Crystal  Space group  Case  Method  Remark  Result
outward migration of boron at the Al/Ni-terminated (110) surface of NiAl  -  boron at 1.4 atoms/nm², resurfacing from the most favorable site at most 2.15 Å deep to the most favorable surface site  rev-vdW-DF2  not checked against measurements  overall barrier (without zero-point energy) 0.15 eV; zero-point correction to the barrier -0.02 eV; rate prefactor (300 °C) 7.6e+12 s⁻¹
loss of one H atom from adsorbed CH3C(CH2)OH to the Ni(111) surface, leaving CH2C(CH2)OH* and H*  -  -  RPBE//rev-vdW-DF2  -  activation barrier from the adsorbed reactant 0.88 eV; energy of the transition state relative to the gas-phase reactant 0.95 eV
C substituting for one Si atom in the top layer of the Ni/Si-terminated NiSi(111) surface  -  C relaxes to an off-site position, axes chosen so that b < a < c  rev-vdW-DF2  -  height of C above the clean surface's top atoms 0.15 Å; displacement of C from the lattice site 2.01 Å; distance from C to the nearest Si 1.81 Å; distance from C to the nearest Ni 1.98 Å; Bader charge of C -1.82 e; largest displacement of a host atom 0.82 Å
dissociation of adsorbed HCN into adsorbed CH and N on the Al/Rh-terminated RhAl(110) surface  -  -  rev-vdW-DF2  not checked against measurements  reaction energy (each species adsorbed separately) 0.77 eV
gaseous GaCl2(NH3)  -  name: amminedichlorogallium  ωB97M-V//ωB97X-D3(BJ)  -  Ga 4s share of the extra electron's orbital in the fragmented anion 42 %; Cl 3p share of the extra electron's orbital in the fragmented anion 40 %; Ga 4p share of the extra electron's orbital in the fragmented anion 14 %; share of the extra electron's orbital in the fragmented anion that lies outside the free atoms' occupied shells 4 %; root-mean-square radius of the extra electron's orbital in the fragmented anion 2.1 Å
substitutional aluminum (Al_Ga) with additional hydrogen near the a-Al2O3/a-InGa3Zn2O8 heterointerface  -  0.3 Å into the a-InGa3Zn2O8 from interface 1  r2SCAN meta-GGA  one site in one model; not checked against measurements  passivation reaction energy (negative if exothermic) exchanging atoms with H2 molecules (Fermi level at mid-gap of amorphous InGa3Zn2O8) -1.50 eV
amorphous HfO2 on an amorphous Al2O3 substrate  -  Hf atom (bonded to 5 O at 1.91 to 2.13 Å; 2.5 Å from the defect's centre; 0.5 Å into the amorphous HfO2 from the interface) at an O vacancy (charge +2; 1.9 Å into the amorphous Al2O3 from the interface) in a stack  HSE06 hybrid DFT  one small model of the interface; includes a wider rearrangement of the stack  intrinsic-atomic-orbital (IAO) charge of Hf (ground state) 1.59 e
gaseous TiH2  -  name: titanium dihydride  PBE0-D3(BJ)//ωB97X-D3(BJ)  not checked against measurements; a ground state's spin is unsure; not a one-electron transition, so may not be a spectrum's first strong band  anion vertical detachment energy 0.74 eV
the aqueous cleavage of the Hf-N bond of Hf(OH)3-NHHf(OH)3 (a cluster model of the oxidised surface of a nitride of Hf) by F⁻  -  3 further explicit waters, etchant at 1 mol/L, a path on which the metal first binds the new group  ωB97M-V/SMD//B3LYP-D4  this method missed its lab check; the change with temperature is unreliable; the metal has fewer neighbors than in many solids, so may react far more easily than its film; the metal may hold too few waters; ωB97M-V's barriers on metals are below measured ones; forms with a further bridge, which can be much lower, were left out  Gibbs energy barrier at 80 °C (largest rise from the reactants or any minimum reached first) 88.0 kJ/mol; log10 of the Eyring rate per bond in s⁻¹ (80 °C, 1 mol/L of etchant) -0.1
amorphous ZrO2  -  reaction Zr-O + H2O → Zr-OH + H-O of one molecule with one Zr-O bond, at one 1.99 Å bond picked for a low transition state, with the attacked Zr bonded to 6 O, and the leaving O to 2 Zr at an angle of 119° to the bond, at the transition state  r²SCAN+rVV10  a learned potential made the glass; other bonds change too; the attacked bond doesn't fully break  Bader charge of the attacked Zr 2.62 e; Bader charge of the leaving O -1.29 e; Bader charge of the molecule's O -1.36 e; Bader charge of the transferred H 0.65 e
CH2OH adsorbed on the (010) surface of ScSi with mixed Sc/Si termination (lattice parameters c < a < b)  -  -  rev-vdW-DF2  this method missed its lab check  formation energy (against CH4(g), H2O(g) and H2(g)) 0.58 eV
amorphous SiO2 surface model (OH coverage = 4.1 nm⁻²)  -  band of the bend of OH bonded to Si (mixed with the Si-O stretch of OH bonded to Si; one mode per cell) at the reacting site after the step O-H* + SiHCl3 → O-SiHCl2* + HCl, cell covering 1.5 square nanometres  rev-vdW-DF2  such values missed their lab check in r2SCAN+rVV10; one small patch, and a learned potential made the glass; the product may have lower forms  harmonic wavenumber 882 cm-1
B4 ZnO  -  complex of the Zn vacancy and Zn-site In, +1 charge state, spin-1, near-Cs symmetry  DD-PBE0 on HSE06 geometries  -  net spin on all the In atoms 0.00 electrons; net spin on all the O atoms 1.96 electrons; net spin on all the Zn atoms 0.04 electrons
Ru in place of one Mo atom 1.2 Å below the Si-terminated hexagonal MoSi2(10-11) surface  -  -  rev-vdW-DF2  this method missed its lab check on pure metals  substitution energy (Ru taken from solid Ru, Mo returned to solid Mo) -0.34 eV; segregation energy (from the like site 4.6 Å deep, negative if this site is favored) -0.53 eV
reaction RhCp(CO)2* + O* → Rh(cyclo[CCHCHCHCH])(CO)2* + OH* on Rh(111)  -  -  harmonic transition-state theory on rev-vdW-DF2  this method missed its lab check on barriers; a ligand is bound by another atom than usual  log10 of the backward rate constant in s⁻¹ (300 °C, per site at unit coverages) 0.0
CuAl2 intermetallic  I4/mcm  P hopping between interstitial positions, highest TS for 3D diffusion, P coordination: 3 Cu + 3 Al, off-lattice host Al  r2SCAN meta-GGA  -  vibrational energy ħω of P in the fixed host (lower of two modes across the path) 28 meV; vibrational energy ħω of P in the fixed host (higher of two modes across the path) 52 meV